K3NaAu2As2 [Pm, no. 6] by SevenNet-l3i5 (machine-learned potential) → mean atomic volume 29 Å³ per atom
Pd5CuBi [P4/mmm, no. 123] by PET-OMat-S (machine-learned potential) → mean atomic volume 17 Å³ per atom
Be2SbN3 [Cmc21, no. 36] by PBEsol+D3(BJ) → mean atomic volume 9 Å³ per atom
LiAlS2 [I-42d, no. 122] by SCAN+rVV10 → mean atomic volume 19 Å³ per atom
ZrInSn2 [P4/mmm, no. 123] by MACE-MPA-0 (machine-learned potential) → mean atomic volume 24 Å³ per atom
Pb2Sn2Se2STe [Amm2, no. 38] by r2SCAN+rVV10+SOC → mean atomic volume 28 Å³ per atom
BeSeO [P213, no. 198] by HSE06 hybrid DFT → mean atomic volume 11 Å³ per atom
CsK3V4N8 [P-4m2, no. 115] by HSE06 hybrid DFT → mean atomic volume 17 Å³ per atom